{"compound": "a-InGaZnO (In:Ga:Zn = 5:1:6)", "system": "In atom (bonded to 5 O at 2.03 to 2.20 Å), undefected host, quenched structure no. 3", "method": "r²SCAN with semicore states", "remark": "such values missed their lab check, which had only other elements; a learned potential made the glass; the sign means little, as η is near 1", "indium-115 quadrupolar coupling C_Q [MHz]": 208}
{"compound": "InGaZnO4 (amorphous, low density, 5.53 g/cm³)", "system": "In atom (bonded to 5 O at 2.05 to 2.59 Å), undefected host, quenched structure no. 8", "method": "DFT-r2SCAN", "remark": "such values missed their lab check, which had only other elements; a learned potential made the glass; the sign means little, as η is near 1", "indium-115 quadrupolar coupling C_Q [MHz]": -278, "EFG asymmetry parameter η": 0.93}
{"compound": "amorphous In-Ga mixed oxide with a molar In-to-Ga ratio of 3:1", "system": "In atom (neighbours O at 2.07, 2.14, 2.23, 2.25 and 2.30 Å; H at 1.77 Å; nearest metal In at 3.00 Å; 1.77 Å from the defect) at interstitial H (charge -1; as H on metal; nearest metals In at 1.8 Å, In at 2.2 Å, In at 2.5 Å, In at 3.0 Å and In at 3.1 Å)", "method": "HSE06 on r²SCAN geometries", "remark": "such values missed their lab check, which had only other elements; a learned potential made the glass; usually not the lowest form at this charge", "indium-115 quadrupolar coupling C_Q [MHz]": -345, "EFG asymmetry parameter η": 0.49}
{"compound": "a-InGaZnO (In:Ga:Zn = 4:1:1)", "system": "In atom (neighbours O at 2.08, 2.08, 2.10, 2.12 and 2.19 Å; nearest metal Ga at 3.01 Å; 2.25 Å from the defect) at an O vacancy (charge +2; the missing O was bonded to 3 In and 1 Zn; nearest metals In at 2.3 Å, In at 2.4 Å, In at 2.4 Å, Zn at 2.7 Å and Ga at 3.6 Å)", "method": "HSE06 on r²SCAN geometries", "remark": "such values missed their lab check, which had only other elements; a learned potential made the glass; includes a lasting rearrangement of the glass", "indium-115 quadrupolar coupling C_Q [MHz]": 243, "EFG asymmetry parameter η": 0.53}